First-principles data

According to r2SCAN+rVV10, Zr(NMe2)4 adsorbed on dried amorphous SiO2, with strained, exposed Si and 1.4 free OH per nm² (undissociated, 0.69 molecules/nm²) (remark: one small patch, and a learned potential made the glass; the surface is metastable, as it has a lower form) has a shortest bond length between an Zr atom of the adsorbate and an O atom of the surface of 2.07 Å, a shortest bond length between an N atom of the adsorbate and an Si atom of the surface of 1.84 Å, a largest adsorption-induced change in Zr-N bond length of 0.355 Å, a largest adsorption-induced change in C-N bond length of 0.039 Å and a largest adsorption-induced change in C-H bond length of -0.015 Å.
At the rev-vdW-DF2 level, Zr(NMe2)4 adsorbed on Mo(110), with half a layer of O in threefold hollows (2×1) (coverage 0.89 per nm², intact) (remark: partly dissociated, with a bond stretched by over 18%) shows a shortest bond length between an Zr atom of the adsorbate and an O atom of the surface of 2.21 Å.
At the r2SCAN+rVV10 level, Zr(OiPr)4 adsorbed on hydroxylated α-Al2O3(0001), with 15.3 bridging OH per nm² (coverage 0.73 per nm², intact) shows a shortest bond length between an Zr atom of the adsorbate and an O atom of the surface of 2.37 Å, a min. d(H···O), H-bond with surface O-H as the donor of 1.81 Å, a largest adsorption-induced change in Zr-O bond length of 0.078 Å and a largest adsorption-induced change in C-O bond length of 0.021 Å.
According to r2SCAN+rVV10, ZrCl4 adsorbed on Si0.5Ge0.5(100) terminated by OH at every dimer Si and H at every dimer Ge, on alternating sides of the row (undissociated, 0.82 molecules/nm²) (remark: one random arrangement of the alloy) has a shortest bond length between an Zr atom of the adsorbate and an O atom of the surface of 2.29 Å, a minimum H-bond length, surface O-H···Cl (H···acceptor distance) of 2.31 Å and a largest adsorption-induced change in Zr-Cl bond length of 0.055 Å.
According to r2SCAN+rVV10, ZrCl4 on OH/H-terminated Ge(100)-(2×1), one of each per dimer, with the OH groups all on one side of the dimer row (undissociated, 0.78 molecules/nm²) (remark: at best metastable, as a reacted form is lower in r2SCAN+rVV10) has a shortest bond length between an Zr atom of the adsorbate and an O atom of the surface of 2.31 Å and a largest adsorption-induced change in Zr-Cl bond length of 0.121 Å.